First-principles data

We ran HISS on Pb2ZnS3 in Immm (on the lattice of Pb2CdS3) and found that its calculated lowest direct bandgap is 1.905 eV.